DFT results

Task: estimate the HSE06 hybrid DFT result for a C–N defect pair (CO–NO) in m-ZrO2 (remark: C_O–N_O(+7) may not be converged; C_O(+6) may not be converged; a level of C_O–N_O may be missing).
Answer: binding energy of the complex (Fermi level at the host's own trapped hole's level, isolated defects minus complex) -4.64 eV

Task: estimate the HSE06 hybrid DFT result for a vacancy–H defect pair (V_Ge–H_i) in alpha-quartz GeO2 (remark: v_Ge–H_i(-3) may not be converged; v_Ge–H_i can rearrange into a lower defect; v_Ge(-4) may not be converged; v_Ge can rearrange into a lower defect).
Answer: binding energy of the complex ((V_Ge-H_i)⁻³ formed from V_Ge⁻⁴ + H_i⁺¹, isolated defects minus complex) 4.11 eV

Q: What does PBE0 give for a B–F defect pair (B_Si–F_i) in alpha-quartz SiO2 (remark: B_Si–F_i can rearrange into a lower defect; F_i can rearrange into a lower defect)?
A: The binding energy of the complex ((B_Si-F_i)⁻¹ formed from B_Si⁻¹ + F_i⁰, isolated defects minus complex) is 0.64 eV.

Task: estimate the HSE06 hybrid DFT result for a Ba–W defect pair (BaHf–WHf) in monoclinic HfO2 (P2_1/c, no. 14) (remark: the host may rearrange around Ba_Hf–W_Hf(+3); the host may rearrange around Ba_Hf(+1); a lower state of Ba_Hf(+1) may be missing).
Answer: binding energy of the complex ((Ba_Hf-W_Hf)⁺³ formed from Ba_Hf⁺¹ + W_Hf⁺², isolated defects minus complex) -0.54 eV